First-principles data

Within r2SCAN+rVV10, ZrPt2S2Se4 [C2/m, monoclinic] (remark: without LO-TO splitting) is found to have a highest optical phonon frequency at Γ of 342 cm^-1.